cubic Si (Fd-3m, No. 227), under uniaxial tension along [110], all other stress components relaxed | DFT-r2SCAN | stiffness of the softest long-wavelength acoustic mode at a tensile strain of 20%: 9.0 GPa
cubic Ru (Fm-3m, No. 225), under uniaxial tension along [111], all other stress components relaxed | DFT-r2SCAN (remark: past the first instability in r2SCAN) | stiffness of the softest long-wavelength acoustic mode at a tensile strain of 5%: 96.2 GPa | stiffness of the softest long-wavelength acoustic mode at a tensile strain of 10%: 60.3 GPa | stiffness of the softest long-wavelength acoustic mode at a tensile strain of 15%: 46.1 GPa
cubic Rh (Fm-3m, No. 225), under uniaxial compression along [111], all other stress components relaxed | DFT-r2SCAN (remark: run without spin, though a magnetic state lies lower at the highest stress; past the first instability in r2SCAN) | minimum Christoffel stiffness over all directions and polarizations (12% strain in compression): 28.2 GPa | minimum Christoffel stiffness over all directions and polarizations (14% strain in compression): -6.5 GPa
cubic CoSi2 (Fm-3m, No. 225), CaF2 prototype, biaxial strain ε_xx = ε_yy > 0 with σ_zz = 0, z normal to (110) | DFT-r2SCAN | lowest Christoffel eigenvalue ρv² over all propagation directions (4% biaxial strain): 24.6 GPa
cubic W (Im-3m, No. 229), under uniaxial compression along [110], all other stress components relaxed | DFT-r2SCAN | minimum Christoffel stiffness over all directions and polarizations (10% strain in compression): 41.5 GPa